DFT results

- orthorhombic LuNi2Cu2Be (Cmmm, orthorhombic): GGA-PBEsol bulk modulus K 146 GPa
- monoclinic LiTi3N4 (C2/m, monoclinic): r²SCAN bulk modulus K 241 GPa
- orthorhombic BaPbSi (Pmn2_1, orthorhombic): r²SCAN bulk modulus K 27 GPa
- Mg2PdCu3 (P63/mmc): r²SCAN bulk modulus K 110 GPa
- tetragonal TaW4SiB2 (I4/mcm, tetragonal): r²SCAN bulk modulus K 308 GPa
- orthorhombic TiTa2B3 (Cmcm, orthorhombic): r2SCAN+D4 bulk modulus K 277 GPa
- cubic La2W2O9 (I2_13, cubic): r²SCAN bulk modulus K 130 GPa
- trigonal Al5Nb3O12 (P-3c1, trigonal): r²SCAN bulk modulus K 197 GPa
- monoclinic LaBiO4 (C2/c, monoclinic): r²SCAN bulk modulus K 122 GPa
- tetragonal Y5Os2Si (I4/mcm, tetragonal): r²SCAN bulk modulus K 67 GPa
- Rh2Ir (P63/mmc): r²SCAN bulk modulus K 313 GPa
- orthorhombic MnNiAs (Pnma, orthorhombic): r²SCAN bulk modulus K 125 GPa
- orthorhombic CsSnSb (Pnma, orthorhombic): r²SCAN bulk modulus K 9 GPa
- orthorhombic ScAsS3 (Pnma, orthorhombic): r²SCAN bulk modulus K 67 GPa
- rhombohedral VMnCo4Ge2 (R-3m, rhombohedral): r²SCAN bulk modulus K 209 GPa
- orthorhombic MoRe5B2 (Amm2, orthorhombic): r²SCAN bulk modulus K 378 GPa
- cubic Nb6NiIn (Pm-3, cubic): r²SCAN bulk modulus K 173 GPa
- Ta4Nb2C5 (R-3m): r²SCAN bulk modulus K 305 GPa
- tetragonal SrAgAl3 (I4mm, tetragonal): r²SCAN bulk modulus K 64 GPa